DFT results

crystal, symmetry, system, theory, remark, result
MoSi2, I4/mmm, "dissolved Co, rich limits set by the pure elements or spontaneous vacancies, ignoring other compounds", r2SCAN meta-GGA, this method missed its lab check; may not be converged with the cell's size; this route is in doubt, "Mo-rich equilibrium activation enthalpy of diffusion via V_Mo, with its most stable site as the zero of energy 10.99 eV; Mo-rich equilibrium activation enthalpy of diffusion via V_Si, with its most stable site as the zero of energy 2.43 eV; Si-rich equilibrium activation enthalpy of diffusion via V_Mo, with its most stable site as the zero of energy 8.79 eV; Si-rich equilibrium activation enthalpy of diffusion via V_Si, with its most stable site as the zero of energy 4.46 eV"
Mo₂C (molybdenum carbide), "Pbcn, No. 60", "Ta impurity, rich limits set by the pure elements or spontaneous vacancies, ignoring other compounds", optB86b-vdW on r2SCAN geometries, the same calculation in r2SCAN missed its lab check, "Mo-rich equilibrium activation enthalpy of diffusion via V_Mo, with its most stable site as the zero of energy 5.36 eV; C-rich equilibrium activation enthalpy of diffusion via V_Mo, with its most stable site as the zero of energy 5.08 eV"
Mo3Al, Pm-3n, "dissolved W, rich limits set by the pure elements or spontaneous vacancies, ignoring other compounds", PBEsol on r2SCAN geometries, the same calculation in r2SCAN missed its lab check, "Mo-rich equilibrium activation enthalpy of diffusion via V_Mo, with its most stable site as the zero of energy 6.82 eV; Al-rich equilibrium activation enthalpy of diffusion via V_Mo, with its most stable site as the zero of energy 6.51 eV"